{"formula": "L12 YPd3", "sg": "Pm-3m", "case": "(221) surface", "xc": "DFT-r2SCAN", "work function [eV]": 3.87}
{"formula": "cubic KSbTe2", "sg": "Fd-3m", "xc": "r2SCAN+rVV10", "bulk modulus [GPa]": 33}
{"formula": "trigonal BeB2C2", "sg": "P-3m1", "xc": "DFT-r2SCAN", "formation energy [eV per atom]": 0.04}
{"formula": "triclinic Al16Zn8Li16Se39 (10-1)", "sg": "P1", "xc": "r2SCAN+rVV10", "remark": "perhaps lowered by a distortion", "surface energy [J/m²]": 0.71}
{"formula": "orthorhombic Al3SbTe2Se", "sg": "Cmc2_1", "xc": "r2SCAN+rVV10", "net magnetic moment [μB per atom]": 0.00}
{"formula": "Ba3SnSe3S", "sg": "R3m", "xc": "G0W0 with spin-orbit coupling", "calculated band gap [eV]": 2.14}
{"formula": "tetragonal AlMgBO4", "sg": "I-4", "xc": "DFT-HSE06", "calculated band gap [eV]": 6.95}
{"formula": "TlCuThSeS2", "sg": "Cmcm", "xc": "DFT-r2SCAN", "volume [Å³ per atom]": 26.6}
{"formula": "tetragonal Cu2KSi2", "sg": "I4/mmm", "xc": "DFT-r2SCAN", "density [g/cm³]": 4.23, "energy above competing phases [meV/atom]": 183, "cohesive energy [eV/atom]": 3.52, "states at Fermi level [per eV per atom]": 0.43}
{"formula": "Sc4Rh3Sn", "sg": "P4/mmm", "xc": "DFT-r2SCAN", "volume [Å³ per atom]": 18.0}
{"formula": "orthorhombic Al6Ru", "sg": "Cmcm", "case": "elements: metals", "xc": "DFT-r2SCAN", "energy of the cheapest swap of two unlike atoms [eV]": 1.61}
{"formula": "monoclinic Al3SbBr6", "sg": "P2_1", "xc": "r2SCAN+rVV10", "bulk modulus [GPa]": 11}
{"formula": "tetragonal Mg3BaGeN4", "sg": "I4/m", "xc": "DFT-r2SCAN", "shear modulus [GPa]": 73, "Young's modulus [GPa]": 183}
{"formula": "MnRhGe", "sg": "Ima2", "case": "(121) surface", "xc": "DFT-r2SCAN", "surface energy [J/m²]": 1.62}
{"formula": "Li13InNb14O28", "sg": "P-3", "case": "(10-11) surface", "xc": "DFT-r2SCAN", "remark": "perhaps lowered by a distortion", "surface energy [J/m²]": 1.52}
{"formula": "monoclinic AlBa3LiSb2Se2", "sg": "P2/m", "xc": "DFT-r2SCAN", "density [g/cm³]": 4.72, "energy above competing phases [meV/atom]": 1, "cohesive energy [eV/atom]": 3.90}
{"formula": "monoclinic SnHgCu2SeS3", "sg": "Cm", "xc": "DFT-HSE06", "calculated least direct gap [eV]": 0.62, "calculated band gap with spin-orbit coupling [eV]": 0.61}
{"formula": "ReAlSi", "sg": "Cmcm", "xc": "DFT-r2SCAN", "volume [Å³ per atom]": 13.4}
{"formula": "tetragonal Hf3Sr8Ge5O24", "sg": "I4_1/a", "xc": "DFT-r2SCAN", "shear modulus [GPa]": 50, "Young's modulus [GPa]": 131}
{"formula": "trigonal Li3SbAs2O9", "sg": "P-3", "xc": "r2SCAN+rVV10", "density [g/cm³]": 4.85, "energy above competing phases [meV/atom]": 31, "cohesive energy [eV/atom]": 4.39}
{"formula": "monoclinic AlMgLuCaLi2N4", "sg": "P2_1/c", "xc": "DFT-r2SCAN", "formation energy [eV per atom]": -1.23}
{"formula": "Fe2RhAl2", "sg": "I4/mmm", "xc": "DFT-r2SCAN", "density [g/cm³]": 7.00, "energy above competing phases [meV/atom]": 25, "cohesive energy [eV/atom]": 4.97, "states at Fermi level [per eV per atom]": 0.52}
{"formula": "monoclinic Ga3In3Zn4As6Te4", "sg": "Pc", "xc": "r2SCAN+rVV10", "density [g/cm³]": 5.61, "energy above competing phases [meV/atom]": 18, "cohesive energy [eV/atom]": 3.04}
{"formula": "monoclinic SbO5SF (103)", "sg": "P2_1/c", "xc": "r2SCAN+rVV10", "semilocal electron affinity [eV]": 5.92, "semilocal ionisation energy [eV]": 9.25}